First-principles data

| compound | symmetry | method | K$_{0}$ [GPa] |
|---|---|---|---|
| AgCdAlTe3 | I-42d | r2SCAN meta-GGA | 45 |
| Sr2Mn2O5 | Pbam | r2SCAN meta-GGA | 123 |
| TbNb2Fe9 | R-3m | r2SCAN meta-GGA | 151 |
| ordered In$_{0.5}$Al$_{0.5}$Se | I4/mcm, #140 | r2SCAN meta-GGA | 34 |
| Ba$_{2}$PdSn$_{6}$ | Amm2, #38 | r2SCAN meta-GGA | 43 |
| ScNb$_{2}$C$_{3}$ | P$\bar{3}$m1, #164 | r2SCAN meta-GGA | 259 |
| C$_{6}$O$_{2}$F$_{4}$ | P2$_{1}$/c, #14 | r²SCAN+D4 | 12 |
| Ta$_{8}$CN$_{7}$ | Fm$\bar{3}$m, #225 | r2SCAN meta-GGA | 343 |
| Pd12Cu6Sb | R-3 | r²SCAN+rVV10 | 182 |
| Cu$_{2}$Te | C2/m, #12 | r²SCAN+rVV10 | 41 |
| La$_{5}$Mo$_{2}$O$_{12}$ | C2, #5 | r²SCAN+U | 136 |
| K$_{2}$Pb$_{2}$Ti$_{2}$O$_{7}$ | P$\bar{3}$, #147 | r2SCAN meta-GGA | 38 |
| Sc2TiIr5B2 | P4/mbm | r²SCAN+rVV10 | 259 |
| Ag2CdSnSe2S2 | C2 | r2SCAN meta-GGA | 52 |
| ordered GaTe$_{0.25}$Se$_{0.75}$ | P6$_{3}$mc, #186 | r²SCAN+rVV10 | 30 |
| BaCdSbP | I4/mmm, #139 | r²SCAN+rVV10 | 48 |